DFT results

Compound  Space group  Theory  Result
monoclinic Ag4 Au2 Pd3  C2/m, monoclinic  r2SCAN meta-GGA  mean Bader charge (Pd) -0.08 e; mean Bader charge (Ag) 0.16 e; mean Bader charge (Au) -0.20 e
rhombohedral Au3 Cs2 Rb1 Sb2  R-3m, rhombohedral  r2SCAN+rVV10  mean Bader charge (Cs) 0.72 e; mean Bader charge (Rb) 0.81 e; mean Bader charge (Au) -0.54 e; mean Bader charge (Sb) -0.32 e